According to r2SCAN+rVV10, the etch step *RuO + *O → RuO2(g) (the Ru is an adatom, and takes O from the terrace) on Ru(10-10) whose terrace holds 9.8 O atoms per nm² (0.92 nm² surface cell) (remark: r2SCAN+rVV10's magnetism here may be an artefact) has a transition-state Bader charge of the reacting O atom of -0.92 e.